Calculations on Sn₂Te [P6₃/mmc] with DFT (r2SCAN) yield a calculated band gap of 0.00 eV.